Calculated properties

We ran DFT (r2SCAN) on a neutral Si vacancy (6-fold site) in Ni2Si3 (P63/mmc) (40-atom cell, Si-rich) and found that its defect formation energy is 2.42 eV. When a neutral Ge-on-Al antisite (11-fold site) in PdAl6Ge2 (P31m) (27-atom cell, from the pure elements) is calculated with PET-MAD-S 1.6 (machine-learned potential), the defect formation energy is 0.53 eV. We ran r2SCAN+rVV10 on a neutral Sn-on-Au antisite (next to 3 Bi, 2 Cu and 3 Sn) in Au2Cu2Sn3Bi (P3m1) (32-atom cell, from the pure elements) and found that its defect formation energy is 0.91 eV. When a neutral Mn-on-Ac antisite in Ac2ZnMnO6 (C2/m) (30-atom cell, from the pure elements) is calculated with DFT (r2SCAN), the defect formation energy is 6.33 eV.